First-principles data

Calculations on Ru2Mo5MnC4N4 (Cm, No. 8) (middle pair) with r2SCAN yield a closest separation of the Mn atom pair of 3.896 Å.